Simulation summary

AuCuSn3 [P-1], (010) surface, 13.8 Å film
functional: HSEsol
remark: doubtful: it includes the strain energy of another functional's geometry
γ_surf: 0.48 J/m2

Ti3Rh(001) slab [Cmcm, #63], 4.4 Å thick
functional: DFT-HSE06
remark: doubtful: it includes the strain energy of another functional's geometry
γ_surf: 2.19 J/m2

Mg6In8Ga [R-3], (0001) surface, 12.2 Å film
functional: DFT-PBEsol
γ_surf: 0.48 J/m2

LaAuAs(11-20) slab [P3m1, #156], 4.4 Å thick
functional: DFT-r2SCAN
remark: doubtful: it includes the strain energy of another functional's geometry
γ_surf: 0.90 J/m2